the formation of HF* and Zn* from ZnF* and H* on Rh(111) was studied in RPBE//rev-vdW-DF2 (remark: this method puts whole depositions too far uphill), where its reaction energy (each species adsorbed separately) equals 0.79 eV.
the reaction TaNF4* → TaNF3* + F* on N-terminated ε-TaN(10-11) was studied in RPBE//rev-vdW-DF2 (remark: this method puts whole depositions too far uphill), where its reaction energy (each species adsorbed separately) equals -0.93 eV.